Computed values

Formula; Space group; System; Functional; Mean atomic volume [Å³/atom]
BaCrS2; P4/nmm, #129; -; PBEsol; 23.0
Sc5Pt4Li; P4/mmm, #123; -2.4% biaxial strain in the (001) plane; PBEsol; 17.6